DFT results

Q: What does PBE give for VEuN₂ [R-3m]?
A: The volume is 11.6 Å³ per atom.